At the DFT-HSE06 level, orthorhombic W2Ru5Ir (Amm2) shows a calculated E_gap of 0.0 eV.
At the DFT (LDA) level, trigonal Ti3S4SeTe (P3m1) (at p = 4 GPa) shows a calculated E_gap of 0.0 eV.
According to evGW0@r²SCAN, rhombohedral GaAl2B2P5 (R3m) (at the lattice parameters of GaAl2B2As5) has a calculated E_gap of 1.7 eV.
According to DFT-r2SCAN, orthorhombic Pd3Au2Al (Cmmm) has a calculated E_gap of 0.0 eV.
According to DD-RSH-CAM, rhombohedral Mg2GaAl3O8 (R3m) (-2.4% biaxial strain parallel to (10-10)) has a calculated E_gap of 7.9 eV.
According to DFT-PBEsol, cubic MoFe4Au (F-43m) (+1% biaxial strain parallel to (001)) (remark: doubtful) has a calculated E_gap of 0.0 eV.
According to DFT-HSE06, hexagonal CdAuSb (P63mc) has a calculated E_gap of 0.0 eV.
According to GLLB-SC, tetragonal ordered GaP0.875Sb0.125 (I-42m) has a calculated E_gap of 2.0 eV.
At the DFT-r2SCAN level, orthorhombic W3C2 (Cmcm) shows a calculated E_gap of 0.0 eV.
According to AM05, orthorhombic ordered Al0.5Ga0.5B2 (Immm) has a calculated E_gap of 0.0 eV.
At the DFT-HSE06 level, trigonal InAl3SbAs3 (P3m1) (at the lattice parameters of GaAl3SbAs3) shows a calculated E_gap of 1.2 eV.
At the DFT (LDA) level, monoclinic MgCs2SiTeSe3 (Cm) shows a calculated E_gap of 2.3 eV.
At the HSEsol level, CdAuP (P63/mmc) shows a calculated E_gap of 0.0 eV.
At the r²SCAN+rVV10 level, tetragonal copper(II) oxide (P4/nmm) shows a calculated E_gap of 0.0 eV.
According to DFT-PBEsol, monoclinic HfTiZr2O2 (Cm) has a calculated E_gap of 0.0 eV.
At the DFT-HSE06 level, triclinic ordered Mg0.5Cd0.5Te (P1) (ordered Cm structure with 58% unlike-atom pairs) shows a calculated E_gap of 2.3 eV.
According to DFT-r2SCAN, cubic Cs3SF (Pm-3m) has a calculated E_gap of 2.6 eV.
At the r²SCAN+D4 level, triclinic C9H3BCl4F2N2 (P-1) (at p = 1.5 GPa) shows a calculated E_gap of 1.6 eV.
At the BEEF-vdW level, trigonal In6N5As (P31m) (-1.6% axial strain in the [11-20] direction) shows a calculated E_gap of 0.0 eV.
According to HISS, orthorhombic HfZrV6Ge4 (Amm2) (-2.4% biaxial strain parallel to (001)) has a calculated E_gap of 0.0 eV.
At the DFT-HSE06 level, tetragonal SrCaMg2Cu4 (P4/mmm) shows a calculated E_gap of 0.0 eV.
At the HISS level, Hf5TiRh8In2 (P2/m) (+1.2% biaxial strain in the (100) plane) shows a calculated E_gap of 0.0 eV.
At the DFT-r2SCAN level, cubic NaBaHgBi (F-43m) (+1.5% biaxial strain parallel to (111)) shows a calculated E_gap of 1.0 eV.
At the DFT-HSE06 level, tetragonal La2MnPt3As4 (P-4m2) (FM state) shows a calculated E_gap of 0.0 eV.
At the B3LYP level, trigonal GeSi5 (P3m1) (+2.4% [11-20] uniaxial strain, lateral dimensions fixed) shows a calculated E_gap of 1.3 eV.
At the rMS-RPBEl level, orthorhombic Y2Al3 (Cmcm) (at the lattice parameters of Y2Ga3) shows a calculated E_gap of 0.0 eV.
At the DFT-HSE06 level, trigonal Mn2Co3Ge (P-3m1) (at p = 6 GPa) (remark: doubtful: the cell isn't fully relaxed) shows a calculated E_gap of 0.0 eV.
At the DFT-r2SCAN level, cubic MnCo2Al (Pm-3m) shows a calculated E_gap of 0.0 eV.
According to DFT (LDA), monoclinic Y2WMoGe2C (Cm) has a calculated E_gap of 0.0 eV.
At the DFT (LDA) level, monoclinic C18H8N4O2 (P21/c) (at p = 2 GPa) shows a calculated E_gap of 0.9 eV.
At the SCAN+rVV10 level, triclinic C18H4Cl4As4S4 (P-1) shows a calculated E_gap of 1.0 eV.
According to DFT-HSE06, CdMg3S4 (I-42m) has a calculated E_gap of 3.8 eV.